Computed values

According to r2SCAN+rVV10, the reaction FC6H4NH2 → C6H5FN* + H* (by C-H scission) on Ru(0001) (clean surface) (1.01 nm² of surface per supercell) has an atoms-in-molecules (AIM) charge of the reacting Ru atom at the transition state of 0.09 e, an atoms-in-molecules (AIM) charge of the reacting C atom at the transition state of -0.21 e and an atoms-in-molecules (AIM) charge of the reacting H atom at the transition state of -0.04 e.